First-principles data

orthorhombic ordered Sn0.25Si0.75O2 in No. 71, (001) in-plane biaxial strain of -1% by GGA-PBE -> electron effective mass m* 0.35 mₑ
M'-LuTaO4 in P2/c, +2% uniaxial strain along [010], other dimensions held by GGA-PBEsol -> hole eff. mass (directional harmonic avg.) 1.806 mₑ, ΔE vs. the undeformed cell 1.688 meV atom⁻¹, longitudinal stress in uniaxial tension (+) or compression (−) 2.549 GPa
tetragonal titanium vanadium oxide TiVO4 in No. 119, [001] axis strained uniaxially by +1.2% by GGA-PBE -> average Poisson strain -0.344 %
barium lead tin fluoride BaPbSn2F8, 2D form by HSE -> conduction band minimum below the vacuum level 1.38 eV
NaBiTiSnO6 in R3 by GGA-PBEsol -> hole eff. mass (directional harmonic avg.) 1.475 mₑ
tetragonal Li-La compound Li3La in No. 123 by GGA-PBEsol -> volume 25.9 A^3/atom
rhombohedral gallium aluminum oxide GaAlO3 in No. 155 by GGA-PBE -> unit-cell parameter a 4.941 Å, lattice constant c 13.37 Å, density ρ 5.101 g/cc, mean nearest-neighbour (NN) spacing 1.914 Å, shortest Ga–X distance (X in the first shell) 1.941 Å, longest center-to-vertex distance in the Ga coordination polyhedron 2.104 Å
W3CrB8 in P3m1 by GGA-PBE -> formation energy from the elements -0.36 eV/atom
orthorhombic Si2GeO6 in No. 21 by HSE06@PBE -> calculated energy band gap 6.40 eV
antimony triiodide (SbI3), 2D form by r²SCAN -> calculated minimum direct band gap 2.560 eV
cubic Mn-Fe compound MnFe in No. 221 by GGA-PBEsol -> formation energy from the elements 0.08 eV/atom
boron phosphide (BP), 2D form by MACE-MPA-0+D3(BJ) (machine-learned potential) -> average in-plane Young's modulus of the sheet 104.0 N/m